hcp La (P63/mmc) | BLYP | average DOS within approximately ±0.2 eV of the Fermi level: 2.145 states/eV per atom | ⟨v$_F$⟩: 3.168 10⁵ m/s
Ag (Im-3m) | DFT (PBE) | average DOS within approximately ±0.2 eV of the Fermi level: 0.287 states/eV per atom | ⟨v$_F$⟩: 13.73 10⁵ m/s | C11: 82.77 GPa | C12: 91.40 GPa | C44: 53.57 GPa
CoRu2Ni (Cm) | DFT (PBE) | average DOS within approximately ±0.2 eV of the Fermi level: 1.291 states/eV per atom | ⟨v$_F$⟩: 3.127 10⁵ m/s | spin polarisation near the Fermi level: -17.96 % | largest single-site spin moment (m$_{max}$): 0.979 μB
FeCoPd$_2$ (F-43m) | DFT (PBE) | average DOS within approximately ±0.2 eV of the Fermi level: 1.035 states/eV per atom | ⟨v$_F$⟩: 2.629 10⁵ m/s | spin polarisation near the Fermi level: -68.64 % | largest single-site spin moment (m$_{max}$): 3.060 μB
Pd$_3$Bi$_2$AlI$_2$ (I-4m2) | DFT-LDA | average DOS within approximately ±0.2 eV of the Fermi level: 0.397 states/eV per atom
BiSbGa$_2$Te$_6$ (Pm), -0.75% [010] uniaxial strain | PBE+D3(BJ) | average DOS within approximately ±0.2 eV of the Fermi level: 0.364 states/eV per atom | elastic strain energy: 0.265 meV/atom | uniaxial normal stress (compression negative): -0.415 GPa
rammelsbergite (nickel diarsenide) (Pnnm), biaxial ε$_∥$ = -0.8%, (001) plane | WC | average DOS within approximately ±0.2 eV of the Fermi level: 0.388 states/eV per atom | elastic strain energy: 1.164 meV/atom | ⟨σ$_∥$⟩ (tension positive): -1.587 GPa
GaNbCS (R3m) | r2SCAN meta-GGA | average DOS within approximately ±0.2 eV of the Fermi level: 0.187 states/eV per atom | ⟨v$_F$⟩: 4.075 10⁵ m/s